amorphous SiO2 with 4.1 OH per nm², reaction OH* + toluidine → C7H8N* + H2O (toluidine = p-toluidine), 1.45 nm² cell, gas at 10 Pa by transition-state theory on ωB97M-V//r2SCAN+rVV10 (remark: r2SCAN+rVV10 missed its lab check on sticking probabilities; one patch of a glass that a learned potential made; the slab has a lower form) → log10 of the net rate per site in s⁻¹ at 150 °C, for this reaction in the absence of competing ones -9.7, log10 of the net rate per site in s⁻¹ at 250 °C, for this reaction in the absence of competing ones -8.2, log10 of the net rate per site in s⁻¹ at 350 °C, for this reaction in the absence of competing ones -7.3, log10 of the net rate per site in s⁻¹ at 450 °C, for this reaction in the absence of competing ones -6.6